Calculated properties

crystal  system  method  remark  result
Si-terminated hexagonal MoSi₂(101̄1) with adsorbed Mo(CO)₅  -  rev-vdW-DF2  the surface itself rearranges  shortest Mo-Si distance (adsorbate Mo, surface Si) 2.50 Å; shortest adsorbate-surface Mo-Mo bond length 3.01 Å; shortest C-Mo distance (adsorbate C, surface Mo) 2.03 Å; shortest O-Si distance (adsorbate O, surface Si) 1.77 Å; shortest C-Si distance (adsorbate C, surface Si) 1.85 Å; max. Mo-C bond length (adsorbate) 2.27 Å
AlF adsorbed on Al/Co-terminated CoAl(110)  -  rev-vdW-DF2  -  shortest Al-Co distance (adsorbate Al, surface Co) 2.35 Å; shortest adsorbate-surface Al-Al bond length 2.76 Å; Al–F bond distance in the adsorbate 1.66 Å
oxygen vacancy (V_O) in amorphous indium zinc oxide with In:Zn = 1:2  156-atom supercell, sample 5  DD-PBE0 + transition-state theory with r²SCAN prefactors  a learned potential made the glass; not checked against measurements; the highest saddle's energy is only estimated  log10 of the defect diffusion coefficient in cm²/s for charge state +2 at 100 °C -15.7; log10 of the defect diffusion coefficient in cm²/s for charge state +2 at 200 °C -12.7; log10 of the defect diffusion coefficient in cm²/s for charge state +2 at 300 °C -10.7; log10 of the defect diffusion coefficient in cm²/s for charge state +2 at 400 °C -9.4
Ca–La pair (neutral atoms, isolated)  lowest-energy state found, with respect to the isolated atoms  scalar-relativistic Hartree-Fock  not checked against measurements  energy relative to the separated atoms at R = 0.6 Å 1054.2 eV; energy relative to the separated atoms at R = 0.7 Å 633.7 eV; energy relative to the separated atoms at R = 0.8 Å 409.1 eV; energy relative to the separated atoms at R = 0.9 Å 277.8 eV; energy relative to the separated atoms at R = 1 Å 191.2 eV; energy relative to the separated atoms at R = 1.1 Å 130.1 eV
surface reaction Al(CH₃CH(CH₂)CH₃)(CH₂CHCH₂)(ads) → Al(CH₂CHCH₂)(ads) + CH₃CH(CH₂)CH₃(ads) on NiAl(110), Al/Ni-terminated  -  rev-vdW-DF2  -  transition-state Al–C bond length for the bond being broken 3.07 Å; absolute value of the transition-state imaginary frequency, frozen slab 27 cm-1; net Bader charge of the adsorbate at the transition state 0.16 e; change in forward activation energy on including zero-point energy -0.04 eV
hydrogen solute at the Σ7 CSL symmetric tilt boundary (321)[1̄11] in fcc copper  solute concentration at the boundary of 1 atom/0.96 nm²  RPBE  the same calculation in r2SCAN missed its lab check  E_seg at the most stable segregation site, relative to an interstitial site in bulk Cu (negative if bound) -0.12 eV
gas-phase dissociation Ir(EtCp)(CO) → Ir(EtCp) + CO  -  PBE0-D3(BJ)//ωB97X-D3(BJ)  not checked against measurements; a ground state's spin is unsure  bond cleavage energy at 0 K 3.14 eV
a-GaZnO (Ga:Zn = 2:1)  Ga atom (neighbours O at 1.87, 1.88 and 1.88 Å; H at 1.66 Å; nearest metal Zn at 2.90 Å; 1.66 Å from the defect) at an O vacancy holding one H (charge 0; as H on metal; the missing O was bonded to 2 Ga and 1 Zn; nearest metals Ga at 1.7 Å, Ga at 2.1 Å, Zn at 2.2 Å, Ga at 3.1 Å and Ga at 3.3 Å)  HSE06 on r²SCAN geometries  not checked against measurements; a learned potential made the glass; it may ionize in a larger cell; this method's Ga and In couplings were 30 to 70% too small in two measured radicals; the isotropic part lacks core polarization; this form is never the stable one in HSE06  Ga-69 isotropic HFCC -51.2 MHz; ⁶⁹Ga principal hyperfine coupling (smallest in magnitude) -44.2 MHz; ⁶⁹Ga hyperfine principal value (intermediate in magnitude) -54.3 MHz; ⁶⁹Ga hyperfine tensor eigenvalue of greatest magnitude -55.3 MHz
C adsorbed on free-standing single-layer h-BN  -  rev-vdW-DF2  the conduction band edge is a weakly bound state; such values missed their lab check  (+/0) thermodynamic transition level below the conduction band edge 4.24 eV; (0/−) thermodynamic transition level below the conduction band edge 1.84 eV; (−/2−) thermodynamic transition level below the conduction band edge -0.32 eV
a C dangling bond (backed by three Si) near the interface of SiO2 on the polar faces of 4H-SiC  0.8 Å into the 4H-SiC from interface 2, the C face, (000-1), of 4H-SiC against SiO2, total charge 0, reaction: C• + H2O → C-OH + H  LC-ωPBE  one path at one site in one model; the released atom ends up bonded, not free; an end point may not be fully relaxed; not checked against measurements  reverse activation energy 1.14 eV
He–Sc pair (neutral atoms, isolated)  lowest state identified, atoms colliding head-on, vs. initial relative kinetic energy  scalar-relativistic LDA  not checked against measurements  classical turning point at 1000 eV 0.2061 Å; classical turning point at 3000 eV 0.1054 Å
La-doped polar orthorhombic (Pca2_1) Hf₀.₅Zr₀.₅O₂ with La on 6.25% of cation sites, compensating vacancies on 1.56% and uncompensated vacancies on 1.56% of the O sites  zero external stress, random alloy modelled by one Hf₁₅Zr₁₅La₂O₆₂ SQS  r²SCAN+rVV10  -  effective coordination number of lanthanum 6.2; mean La bond length 2.418 Å; effective coordination number of hafnium 6.6; mean Hf bond length 2.131 Å; effective coordination number of zirconium 6.5; mean Zr bond length 2.143 Å